Calculated properties

Task: estimate the PBE result for a (111)-oriented silicon-I surface (18.9 Å slab, dangling bonds saturated with H).
Answer: slab thickness between the outermost non-H nuclei 16.53 angstrom and minimum interatomic distance excluding H atoms 2.361 angstrom